ordered Cd0.5Hg0.5Te (No. 115), at 2 GPa; CHGNet 0.3.0 (machine-learned potential); cell volume per atom 34.8 A^3/atom